Simulation summary

r2SCAN+rVV10 predicts that orthorhombic Rb₂TlS₂ (Cmc2₁, #36) has a nearest neighbours (Tl–S) of 2.74 Å and a nearest neighbours (Rb–S) of 3.18 Å.